Simulation summary

Zr8O3N in C2/m, (11-1) surface by r²SCAN → surface formation energy 1.63 J m⁻²
triclinic Au3Al(NO2)4(NO3)16 (-111) in P-1 by r2SCAN+rVV10 → surface formation energy 0.26 J m⁻²
triclinic Bi8CuAl7(BO3)16 (01-1) in P1 by r²SCAN (remark: perhaps lowered by a distortion) → surface formation energy 0.89 J m⁻²
hexagonal Zr2PbN (10-11) in P63/mmc by r²SCAN → surface formation energy 1.27 J m⁻²
tetragonal ZnInGeAs3 (106) in I-42d by r2SCAN+rVV10 → surface formation energy 0.79 J m⁻²
monoclinic Ni4B3 (110), spin polarisation off by RPBE → surface formation energy 1.77 J m⁻²
CeRh3B2 in P6/mmm, (10-11) surface by r²SCAN → surface formation energy 1.74 J m⁻²
orthorhombic CuAsTe (010) in Pnma by r2SCAN+rVV10 → surface formation energy 0.53 J m⁻²